[HSE06] orthorhombic BaWO3F2 (space group Pmn21, no. 31): average volume per atom = 16.9 Å^3/atom
[rev-vdW-DF2] rhombohedral CH (space group R-3m, no. 166): average volume per atom = 6.5 Å^3/atom
[r²SCAN] monoclinic Ca2YCu3O6 (space group C2/m, no. 12): average volume per atom = 11.7 Å^3/atom
[r²SCAN] monoclinic Cs3NaRe2N6 (space group Cc, no. 9): average volume per atom = 22.9 Å^3/atom